With r2SCAN+rVV10//rev-vdW-DF2, we obtain for the reaction CH3CHC* → CH2CHC* + H* on Ru(10-15) (remark: not checked against measurements) a reaction energy (each species adsorbed separately) of -0.66 eV.